Simulation summary

Task: estimate the r2SCAN+D3(BJ) result for C6H7NS3 in P21/m.
Answer: effective mass of electrons 1.79 m_0

Q: What does r2SCAN meta-GGA give for AlAs2In3N2 in P3m1, No. 156?
A: The volume is 20.0 A^3/atom.